Within PBEsol ΔSCF on r²SCAN+rVV10 geometries, a surface Ir atom (bonded to 9 Ir, and to C of the adsorbate; 0.2 Å above the adsorbate-free surface's top heavy atom) beside reacted COS (split into CO (on Ir) and S (on Ir)) on adsorbate-free Ir (111) facet (adsorbate coverage of 0.98 per nm²) (remark: its lab check passed, but had no case like this; other products may be lower) is found to have a core-level Ir 4f7/2 binding energy (from the Fermi level, calibrated to one measured line) of 61.00 eV and a core-level Ir 4f7/2 binding-energy shift (relative to the substrate's own line) of 0.19 eV.